Compound & Space group & Case & Theory & Remark & Result & measured \\
\hline
periodic (001) heterostructure of alternating B1-phase MgO and BeO layers & - & 2/2 cation-layer repeat, stress σ = 0, SG P4/nmm, axes a_pc ≤ b_pc & DFT-PBEsol & the same calculation in PBEsol on the r2SCAN+rVV10 structure missed its lab check; the rock-salt cell is probably only metastable; the structure is a saddle, not a minimum & ε_∞ along a 3.55; clamped-ion permittivity along the b axis 3.55; ε^∞_cc 3.37 & - \\
the gas-phase reaction TiI4 + H2O → TiI3(OH) + HI & - & - & transition-state theory on PBE0-D3(BJ) & not checked against measurements; the barrier from the reactants' complex may be much higher & log10 of the pseudo-first-order rate constant in s⁻¹ at 100 Pa of co-reactant and 200 °C -0.6; log10 of the pseudo-first-order rate constant in s⁻¹ at 100 Pa of co-reactant and 300 °C 0.1; log10 of the pseudo-first-order rate constant in s⁻¹ at 100 Pa of co-reactant and 400 °C 0.7 & - \\
atomic I adsorbed on Mo/N-terminated β-Mo2N(001) & - & - & rev-vdW-DF2 & this method missed its lab check on binding energies & G_ads (harmonic), 10 Pa, 200 °C -2.84 eV; G_ads (harmonic), 10 Pa, 300 °C -2.64 eV; G_ads (harmonic), 10 Pa, 400 °C -2.43 eV & - \\
the second transition state in the aqueous cleavage of the Si-H bond of SiH(GeH3)2-H (a cluster model of SiGe) by HF2⁻ & - & 3 further explicit waters, etchant at 1 mol/L, associative path; at this point: Si-H breaks and H transfer & B3LYP-D4/C-PCM & - & distance between the central Si and the leaving H 1.838 Å; absolute value of the imaginary frequency 310 1/cm & - \\
a-In–Ga–Zn–O with cation ratio In:Ga:Zn = 10:1:1 & - & O atom (bonded to 2 In and 1 Zn; 3.42 Å from the defect) at an O vacancy (charge 0; the missing O was bonded to 3 In; nearest metals In at 1.4 Å, In at 2.1 Å, In at 2.2 Å, In at 3.2 Å and In at 3.6 Å) & DFT-r2SCAN & such values missed their lab check; a learned potential made the glass & ¹⁷O quadrupolar coupling constant C_Q 4.34 MHz; quadrupolar asymmetry 0.70 & - \\
Al3Hf & I4/mmm & Al_i, Al3Ti-type structure & PBEsol + transition-state theory with r2SCAN vibrations & the same calculation in r2SCAN missed its lab check on diffusion in compounds & lg D of the migrating defect in the [001] direction (c axis), D in cm² s⁻¹, 300 °C -13.4 & - \\
cubic Y2O3 & Ia-3 & Ge on Y's site next to N on O's site, charge 0, C1 symmetry & HSE06 at r2SCAN's lattice & the defect has a further local mode, which wasn't calculated & bond length r(N–Ge) in the defect centre 1.826 Å & - \\
zirconium disilicide & Cmcm & randomly distributed Zr_Si substitutional defects, 9% of Si sites, equivalent to 5.9 per 100 total lattice sites & DFT-PBEsol & the lattice partly rebuilt itself on relaxing & density 5.18 g/cm^3; ΔV/V_0 vs. the defect-free crystal with equal site count (uncertainty ≥ 0.5 percentage points) 3.8 % & - \\
Pd2Si & P-62m & (10-11) surface, outer planes as cut: Si/Pd/Pd/Pd at depths of 0.0/0.2/0.7/1.0 Å & RPBE//rev-vdW-DF2 & not checked against measurements & WF 4.49 eV & Pd2Si (P-62m): work function = 5.1 eV (approximate mid-value of reported values) \\
cleavage of the Ga–N bond by H2SO4 in water for the Ga(OH)2(H2O)-NHGa(OH)2(H2O) cluster model of GaN & - & 3 additional explicit water molecules, 1 M preassociated etchant, incoming ligand binds to the metal first & ωB97M-V/C-PCM//B3LYP-D4 & this method missed its lab check; the change with temperature is unreliable; the metal has fewer neighbors than in many solids, so may react far more easily than its film; the metal may hold too few waters; ωB97M-V's barriers on metals are below measured ones; forms with a further bridge, which can be much lower, were left out & common logarithm of the transition-state theory (TST) rate per bond per second with 1 molar pre-associated etchant at 80 °C 4.6; common logarithm of the transition-state theory (TST) rate per bond per second with 1 molar pre-associated etchant at 160 °C 6.3 & - \\
Pmn21-HfO2 (polar orthorhombic) as a freestanding (100) slab 8 cation layers thick & - & indices in the a, b, c = 3.4, 5.1, 3.8 Å setting, adsorbate-free & r2SCAN+rVV10 & not checked against measurements & surface stress σ_s parallel to the 5.13 Å side of the cell (+ tensile, − compressive) -0.37 N/m; in-plane surface stress normal to the 5.13 Å lattice vector (positive = tensile) 3.61 N/m; unsigned shear surface stress along the cell's 5.13 Å side 0.02 N/m & - \\
amorphous InGaZnO4 & - & O atom (bonded to 2 In and 1 Ga; 3.28 Å from the defect) at interstitial H (charge +1; as a hydroxyl; nearest metals Ga at 2.5 Å, Zn at 2.5 Å, Zn at 2.5 Å, Zn at 2.6 Å and Ga at 3.0 Å) & HSE06 on r2SCAN geometries & such values missed their lab check; a learned potential made the glass & ¹⁷O quadrupolar coupling constant C_Q 5.28 MHz & - \\
Nb(CH3)Cl adsorbed on the Si-terminated NbSi2(10-12) surface & - & - & rev-vdW-DF2 & - & net Bader charge of the adsorbate 0.25 e; ΔΦ (after minus before adsorption) at one adsorbate per 1.53 nm² -0.02 eV; highest adsorbate normal-mode frequency (harmonic approximation) 2994 1/cm & - \\
gas-phase reaction Hhfac → hfac + H & - & Hhfac: hexafluoroacetylacetone (enol), hfac: hexafluoroacetylacetonate & a collision-limit estimate on r2SCAN-D4//PBE0-D3(BJ) with Lindemann falloff & not checked against measurements & upper-limit log10 k (k in s⁻¹) at 300 °C with 100 Pa of N2 as bath gas -19.8 & - \\
4-atom Al cluster on Ru(0001), with a full layer of H in fcc hollows & - & energetically best arrangement flat on the substrate & r2SCAN+rVV10 & - & d_min(Al-Al) in the cluster 2.66 Å; minimum distance to surface H atoms 2.03 Å; total Bader charge of the cluster 4.50 e; sum of the Hirshfeld spin moments of the cluster atoms 0.0 Bohr magnetons; adhesion energy of the cluster to the support, without cluster relaxation energy (positive = attractive) 7.62 eV & - \\
amorphous In2O3 & - & O atom (bonded to 3 In; 3.30 Å from the defect) at interstitial H (charge -1; as a hydroxyl; nearest metals In at 2.3 Å, In at 2.6 Å, In at 2.7 Å, In at 2.8 Å and In at 3.0 Å) & DFT-r2SCAN & such values missed their lab check; a learned potential made the glass; it may ionize in a larger cell; metals trap two of the electrons, and in HSE06 such forms are almost never as stable as charge +1; includes a lasting rearrangement of the glass & ¹⁷O quadrupolar coupling constant C_Q 5.21 MHz; quadrupolar asymmetry 0.36 & - \\
amorphous TiO2 with 4.1 OH per nm² & - & reaction O-H* + Hf(NMe2)4 → O-Hf(NMe2)3* + HNMe2 (Hf(NMe2)4 = tetrakis(dimethylamido)hafnium) at a full inhibitor layer of (dimethylamino)trimethylsilane (bound by SiMe3(NMe2) + H* → SiC3H9* + C2H7N; 3.4 per nm²), less one molecule per cell,, 1.46 nm² cell & r2SCAN+rVV10 & one patch of a glass that a learned potential made & net Bader charge of the reacting O atom at the TS -1.19 e; net Bader charge of the reacting H atom at the TS 0.58 e; net Bader charge of the reacting Hf atom at the TS 2.41 e; net Bader charge of the reacting N atom at the TS -1.26 e & - \\
beta-silicon nitride & - & O_i-O_i associate, charge 0, C1 symmetry, atom: the defect's N, with 1 N and 1 Si as neighbours & DFT-r2SCAN & further local modes may be missing & ω_E (stiffest axis, all other atoms clamped) 1231 1/cm; second-highest vibrational wavenumber from the single-atom partial Hessian (all other atoms frozen) 617 1/cm; Einstein wavenumber along the softest principal axis (all other atoms fixed) 447 1/cm & - \\
gas-phase abstraction Co(tmeda)Cl2 + CH3 → Co(tmeda)Cl + CH3Cl & - & tmeda: tetramethylethylenediamine & transition-state theory with Eckart tunneling on PBE0-D3(BJ)//ωB97X-D3(BJ) & not checked against measurements & log10(k_∞/cm³ molecule⁻¹ s⁻¹) at 100 °C -27.1; log10(k_∞/cm³ molecule⁻¹ s⁻¹) at 200 °C -24.4; log10(k_∞/cm³ molecule⁻¹ s⁻¹) at 300 °C -22.6; log10(k_∞/cm³ molecule⁻¹ s⁻¹) at 400 °C -21.3 & - \\
uncovered (110) face of molybdenum & - & C atom (bonded to H and 2 C, and to Mo of the surface; one of 4 alike) of intact adsorbed MgCp2, at a coverage of 0.89/nm² & RPBE ΔSCF on r2SCAN+rVV10 geometries & not checked against measurements; partly dissociated, with a bond stretched by over 18% & core-level C 1s binding-energy shift (relative to C bonded to H, 2 C and Mg in gaseous MgCp2, after adding the adsorbate-free surface's work function) -1.63 eV & - \\
In-Zn-O in the amorphous phase (In:Zn at. ratio 1:2) & - & O atom (bonded to 1 In and 3 Zn; 3.93 Å from the defect) at an O vacancy (charge +2; the missing O was bonded to 3 In and 2 Zn; nearest metals Zn at 2.2 Å, In at 2.4 Å, In at 2.4 Å, Zn at 2.4 Å and In at 2.6 Å) & LAK on r2SCAN geometries & such values missed their lab check; a learned potential made the glass & ¹⁷O quadrupolar coupling constant C_Q 1.92 MHz & - \\
gas-phase reaction VO(OiPr)3 + H2O → VO(OH)(OiPr)2 + iPrOH & - & - & ωB97M-V//PBE0-D3(BJ) & not checked against measurements; the barrier from the reactants' complex may be much higher & enthalpy of activation, ΔH‡, at T = 298 K for a single step, with separated reactants as the zero of enthalpy 47.8 kJ mol⁻¹; Gibbs free energy of activation at 298 K and 1 bar (one step, relative to separated reactants) 90 kJ mol⁻¹; Gibbs free energy of activation at 500 K and 1 bar (one step, relative to separated reactants) 120 kJ mol⁻¹; Gibbs free energy of activation at 700 K and 1 bar (one step, relative to separated reactants) 149 kJ mol⁻¹ & - \\
splitting of chemisorbed BBB into adsorbed B2 and a boron adatom on Si-terminated CoSi2(111) & - & - & harmonic transition-state theory on RPBE//rev-vdW-DF2 & a pose that displaces a surface atom is lower; the saddle has no imaginary mode on a rigid slab; the surface itself rearranges; a lower path, on which other bonds change too, may exist & log10 of the forward rate constant in s⁻¹ at 200 °C 3.4; log10 of the forward rate constant in s⁻¹ at 300 °C 5.0; log10 of the forward rate constant in s⁻¹ at 400 °C 6.1 & - \\
dehydrated a-SiO2 surface carrying free OH groups (1.4 per nm²) alongside strained, exposed Si atoms & - & N atom (in C3H8N; bonded to 2 C, and to Si of the surface) of reacted Hf(NEtMe)4 (split into C6H16HfN2 (on O and Si) and 2 × C3H8N (on Si)), at a coverage of 0.69/nm² & PBEsol ΔSCF on r2SCAN+rVV10 geometries & not checked against measurements; one small patch, and a learned potential made the glass; the surface is metastable, as it has a lower form; other products may be lower & N 1s BE shift with respect to N attached to 2 C and one Hf in gas-phase tetrakis(ethylmethylamino)hafnium 1.00 eV & - \\